We ran r²SCAN on the a-Si0.7Mg0.3O1.7/GaN interface (remark: a learned potential made the glass) and found that its density ρ of the insulating film is 2.365 g cm⁻³ and its electronic dielectric constant of the gate insulator is 2.247.
When Pnnm RuAs2(010)/F-43m GaP(110) is calculated with r2SCAN+rVV10, the separation work is 1.68 J/m^2, the shortest interatomic distance across the interface is 2.46 Å and the interface dipole potential step ΔV is -0.27 eV.
When P-6m2 TaN(11-20)/Cm ScAl3N4(010) [wurtzite (11-20)] is calculated with r2SCAN+rVV10, the shortest interatomic distance across the interface is 1.94 Å and the interface dipole potential step ΔV is 1.46 eV.
We ran HSE06 + SOC on the InAsSb (31.25% Sb)/InGaSb (56.25% In) interface grown on InAs0.6875Sb0.3125(001) (remark: a layer has next to no gap) and found that its band offset CBM(In0.5625Ga0.4375Sb) − CBM(InAs0.6875Sb0.3125) is 0.619 eV, its band offset VBM(InAs0.6875Sb0.3125) − VBM(In0.5625Ga0.4375Sb) is -0.404 eV and its theoretical E_g(In0.5625Ga0.4375Sb) is 0.220 eV.
When the P-6m2 NbN(10-10)/Pn-3m SiC2N4(100) contact is calculated with r2SCAN+rVV10 with HSE06 band edges (remark: this method failed a lab check: a barrier's change between two metals on one substrate), the Φ_Bn is 3.80 eV and the Φ_Bp is 1.76 eV.
We ran r2SCAN+rVV10 on Pm-3n W(100)/Pm-3n Nb3Au(100) and found that its separation work is 6.57 J/m^2, its shortest interatomic distance across the interface is 2.50 Å and its contact potential difference Φ(W) − Φ(Nb3Au) is 1.04 eV.
We ran r2SCAN+rVV10 on Zr(0001) on a TiN(001) (rock salt type) substrate (remark: this method failed its lab check) and found that its ideal work of separation (W_sep) is 3.29 J/m^2 and its work of adhesion (limited to the metal's work of cohesion) is 3.29 J/m^2.
When Pm-3m RbHgF3(100)/R-3m CuRhO2(10-14) is calculated with r2SCAN+rVV10, the shortest interatomic distance across the interface is 1.95 Å.
We ran r²SCAN on Cu2As on 6H-SiC(0001) and found that its specific interfacial energy is 1.54 J/m^2.
When Cr(110) on Sr-ended SrZrO3(010) (orthorhombic perovskite structure) is calculated with r2SCAN+rVV10, the interlayer distance at the interface is 2.39 Å.
We ran r2SCAN+rVV10 on R-3m PdCoO2(01-15)/P-31m Ta2N(11-2-1) and found that its separation work is 3.64 J/m^2, its shortest interatomic distance across the interface is 1.97 Å and its contact potential difference Φ(PdCoO2) − Φ(Ta2N) is -0.04 eV.
When a-ZrO2 with a crystalline NbC overlayer, with 4.5 interfacial O atoms per nm² is calculated with r2SCAN with HSE06 band edges (remark: a learned potential made the glass; doubtful), the Φ_Bp is 3.904 eV.
When amorphous SiO2/largely crystalline HfO2 with an oxide layer of 10.9×10¹⁴ cations/cm², of which 50% are B and 50% are Ba is calculated with r²SCAN (remark: a learned potential made the glass; this method failed its lab check), the threshold voltage shift is -1.171 V, the increase in total thickness (Δd) is 3.901 Å and the energy per cation with respect to the bulk crystalline oxide is -0.903 eV.
When the ZnSeTe (68.75% Te)/HgCdS (56.25% Hg) interface grown on InP(001) is calculated with HSE06 + SOC, the band offset CBM(Hg0.5625Cd0.4375S) − CBM(ZnSe0.3125Te0.6875) is -1.648 eV, the band offset VBM(ZnSe0.3125Te0.6875) − VBM(Hg0.5625Cd0.4375S) is 0.838 eV, the theoretical E_g(ZnSe0.3125Te0.6875) is 1.854 eV and the theoretical E_g(Hg0.5625Cd0.4375S) is 1.044 eV.
When interfacial La_Si in the abrupt model of SiO2 on Si(001) (1.69×10¹⁴ per cm²) is calculated with r²SCAN (remark: a lone dopant may differ; an idealized interface; this method failed its lab check), the energy of segregation from the silicon interior to the interface is -2.32 eV.
When I4/mmm Dy2O2Te(101)/R-3m YOF(0001) is calculated with r2SCAN+rVV10, the separation work is 0.62 J/m^2, the shortest interatomic distance across the interface is 2.34 Å and the interface dipole potential step ΔV is -0.03 eV.
We ran r2SCAN+rVV10 on P21/c HfO2(10-1)/Fm-3m Ir(100) (remark: an idealized interface; this method failed its lab check) and found that its clamped-ion inverse interface capacitance is 0.2 m²/F and its added EOT (electronic response only) is 0.1 Å.
We ran r²SCAN on a-SiO2 with an Y3Zr overlayer (remark: a learned potential made the glass) and found that its effective work function of the metal on the dielectric is 3.279 eV and its vacuum work function of the separated metal slab is 2.929 eV.
When the C2/m TaSb2(10-1)/Pnma SrIn2O4(100) contact is calculated with r2SCAN+rVV10 with HSE06 band edges (remark: this method failed a lab check: a barrier's change between two metals on one substrate), the Φ_Bn is 0.93 eV and the Φ_Bp is 2.56 eV.
When Pnma SnSe(100)/I-42d AgGaSe2(101) is calculated with r2SCAN+rVV10 with HSE06 band edges, the band offset VBM(SnSe) − VBM(AgGaSe2) is 0.62 eV and the band offset CBM(SnSe) − CBM(AgGaSe2) is 0.21 eV.
When I4/mcm Hf2Ge(101)/F-43m GaP(110) is calculated with r2SCAN+rVV10 (remark: this method failed a lab check: work of separation), the separation work is 1.94 J/m^2.
We ran r²SCAN on MgIn deposited on Ge(100) and found that its specific interfacial energy is 0.57 J/m^2.
When Ge in place of Si at the interface of SiO2 on Si(111), abrupt model (1.95×10¹⁴ per cm²) is calculated with r²SCAN (remark: energies inside the oxide are probably several eV too high; an idealized interface; this method failed its lab check), the relative energy when substituting for Si in the bulk-like region of Si (main interface site = 0) is 0.09 eV, the energy for Si-site substitution in the sixth atomic plane of Si with respect to the main interfacial site is 0.07 eV, the energy for Si-site substitution in the third atomic layer of Si with respect to the main interfacial site is 0.04 eV, the substitutional impurity energy in the second atomic plane of silicon, referenced to the principal interface site is 0.00 eV, the energy difference ΔE for Si-site substitution in the first Si atomic layer, measured from the main interface site is 0.80 eV and the ΔE (substituting for Si in bulk SiO2, relative to the main interface site) is 3.95 eV.
We ran a dielectric-dependent hybrid + SOC on the SrHfO3/CaZrO3 interface grown on LaAl0.25Sc0.75O3(001) (remark: this method failed a lab check: barrier for electrons) and found that its band offset CBM(CaZrO3) − CBM(SrHfO3) is -0.112 eV.
We ran r²SCAN on PdSi on Si(111), with segregated N and found that its specific interfacial energy is 0.83 J/m^2.
We ran r²SCAN on a-ZrO2 with a crystalline HfAlN2 overlayer, with 4.5 interfacial O atoms per nm² (remark: a learned potential made the glass; this method failed its lab check) and found that its effective work function of the metal on the dielectric is 3.718 eV.
We ran r²SCAN on the a-TiZrO4/Ge interface (remark: a learned potential made the glass; this method failed its lab check) and found that its density ρ of the insulating film is 4.289 g cm⁻³ and its electronic dielectric constant of the gate insulator is 4.565.
When interstitial H at the TiN(001)/InP(001) interface (1.43×10¹⁴ per cm²) is calculated with r²SCAN (remark: the Fermi level reaches a band edge; an idealized interface; this method failed its lab check on Si and Ge), the dopant-induced shift of the electron Schottky barrier is 0.35 eV.
We ran r2SCAN+rVV10 on Cu3Au(111) on a Na2O(110) (antifluorite type) substrate and found that its interlayer distance at the interface is 2.22 Å.
When K(110) on a ZrO2(001) (tetragonal zirconia structure) substrate is calculated with r2SCAN+rVV10 with HSE06 band edges, the Φ_Bn is 0.43 eV.
We ran r2SCAN+rVV10 on P-3m1 Mg3Sb2(0001)/F-43m CdTe(111)B and found that its separation work is 0.99 J/m^2, its shortest interatomic distance across the interface is 2.77 Å and its interface dipole potential step ΔV is -0.82 eV.
We ran r2SCAN+rVV10 with HSE06 band edges on I41/amd Mg2NF(001) on P63/mmc InGaO3(11-20) and found that its band offset VBM(Mg2NF) − VBM(InGaO3) is 1.34 eV and its band offset CBM(Mg2NF) − CBM(InGaO3) is 1.72 eV.